First-principles data

With r2SCAN, we obtain for RuFeBaAs2 [I-4m2] a ΔEf of -0.69 eV per atom.
With r2SCAN+rVV10, we obtain for LaS2Br2 [C2/m] a ΔEf of -1.54 eV per atom.
Calculations on Lu3SCl7 [P3m1] with r2SCAN+rVV10 yield a ΔEf of -2.54 eV per atom.
With r2SCAN, we obtain for AgPd4Sr2Ge3 [P-4m2] a ΔEf of -0.64 eV per atom.
With r2SCAN+rVV10, we obtain for SnMgBr4 [P2/m] a ΔEf of -1.22 eV per atom.
Calculations on Bi2SbTe [R-3m] with r2SCAN+rVV10 yield a ΔEf of -0.04 eV per atom.
Calculations on BaCm2F8 [C2/m] with r2SCAN yield a ΔEf of -4.25 eV per atom.
With r2SCAN, we obtain for ZnPt3 [I4/mmm] a ΔEf of -0.36 eV per atom.
With r2SCAN+rVV10, we obtain for Pu2Na2CsBr7 [I4/mmm] a ΔEf of -1.80 eV per atom.
Calculations on Co8LaSi5 [I4/mcm] with r2SCAN yield a ΔEf of -0.41 eV per atom.
Calculations on AlAgSc4 [C2/m] with r2SCAN yield a ΔEf of -0.23 eV per atom.
Calculations on Ce2Ni7P4 [Pmn21] with r2SCAN yield a ΔEf of -0.89 eV per atom.
With r2SCAN, we obtain for barium bismuthate (BaBiO3) [Imma] a ΔEf of -1.98 eV per atom.
Calculations on NpTm3Cs3S8 [R-3m] with r2SCAN+rVV10 yield a ΔEf of -2.12 eV per atom.
Calculations on Cs2GeI2Br2 [I4/mmm] with r2SCAN+rVV10 yield a ΔEf of -1.28 eV per atom.
Calculations on AlVTa [Amm2] with r2SCAN yield a ΔEf of -0.26 eV per atom.
With r2SCAN, we obtain for W2CsO2F9 [P2/c] a ΔEf of -2.92 eV per atom.
Calculations on silver aluminum sulfide (AgAlS2) [R3m] with r2SCAN yield a ΔEf of -0.82 eV per atom.
With r2SCAN, we obtain for SrGe(AsO4)2 [C2/m] a ΔEf of -1.88 eV per atom.
With r2SCAN, we obtain for GaNb2Ti [P4/mmm] a ΔEf of -0.28 eV per atom.
Calculations on Np2O2Te [I4/mmm] with r2SCAN yield a ΔEf of -2.94 eV per atom.
Calculations on Au2HgO4 [I4_1/a] with r2SCAN yield a ΔEf of -0.29 eV per atom.
Calculations on GaZn3Ag [Cmcm] with r2SCAN yield a ΔEf of 0.02 eV per atom.
With r2SCAN+rVV10, we obtain for MnAs4S7 [C2/m] a ΔEf of -0.26 eV per atom.
Calculations on C16H12O2S [P-1] with r2SCAN+rVV10 yield a ΔEf of -0.09 eV per atom.
Calculations on YAgIn2 [P4/mmm] with r2SCAN yield a ΔEf of -0.42 eV per atom.
With r2SCAN+rVV10, we obtain for Tl2AgU2Te6 [C2/m] a ΔEf of -0.60 eV per atom.
With r2SCAN+U, we obtain for GaCoTlF6 [C2] a ΔEf of -2.53 eV per atom.
Calculations on Sn2PtMg6 [Immm] with r2SCAN yield a ΔEf of -0.35 eV per atom.
Calculations on PtZnCuO4 [Imma] with r2SCAN+U yield a ΔEf of -1.06 eV per atom.
Calculations on AlRhFeMn [P-4m2] with r2SCAN yield a ΔEf of -0.42 eV per atom.
Calculations on Ni6Zr3P5 [Pmmn] with r2SCAN yield a ΔEf of -1.01 eV per atom.